AgAlO2 (Pna21) | SevenNet-0 (machine-learned potential) | lowest optical phonon at the zone centre (negative if imaginary) 33.85 cm⁻¹
ordered Mg0.2Zn0.8Se0.4Te0.6 (No. 160), under uniaxial strain of -1% in the [1-100] direction | r²SCAN | lowest optical phonon at the zone centre (negative if imaginary) 28.31 cm⁻¹
HfSn2O6 (No. 162), under uniaxial strain of +1.2% in the [0001] direction | LC-ωPBE | lowest optical phonon at the zone centre (negative if imaginary) 110.9 cm⁻¹
ordered Mg0.75Zn0.25Se (No. 215) | PET-OMat-S (machine-learned potential) | lowest optical phonon at the zone centre (negative if imaginary) 75.40 cm⁻¹ | mean lattice thermal conductivity at 300 K 12.65 W/(m K) | mean lattice thermal conductivity at 300 K with a single isotope of each element 13.42 W/(m K)
BaAg2Br8 (I422), +2% uniaxial strain along [110], other dimensions held | PBEsol | lowest optical phonon at the zone centre (negative if imaginary) 34.15 cm⁻¹
BaAl2Sn3 (No. 191) | PBEsol (remark: doubtful: it relaxed to a cell whose proportions differ from the given one's by over 8%) | lowest optical phonon at the zone centre (negative if imaginary) 32.15 cm⁻¹
HfTiCN (No. 31) | PET-MAD-S 1.6 (machine-learned potential) | lowest optical phonon at the zone centre (negative if imaginary) 75.23 cm⁻¹
Mg2Zn5Te7 (R3m) | PET-OMat-S (machine-learned potential) | lowest optical phonon at the zone centre (negative if imaginary) 19.08 cm⁻¹ | mean lattice thermal conductivity at 300 K 7.513 W/(m K) | lattice thermal conductivity across the c axis at 300 K 7.896 W/(m K) | lattice thermal conductivity along the c axis at 300 K 6.747 W/(m K) | mean lattice thermal conductivity at 300 K with a single isotope of each element 7.712 W/(m K)